MACE-MPA-0 (machine-learned potential) gives a neutral vacancy on the oxygen sublattice (V$_\text{O}$) (6-fold site) in tetragonal barium metatantalate (BaTa$_{2}$O$_{6}$) (space group P4/mmm) (36-atom host supercell, chemical potentials taken from the elemental phases) an E$_{f}$ of 5.02 eV.

hybrid DFT (HSE06) predicts that a neutral Ca interstitial in CaMgCu2P2 (space group P-3m1) (24-atom cell, from the pure elements) (remark: doubtful: it includes the strain energy of another functional's geometry) has an E$_{f}$ of 2.78 eV.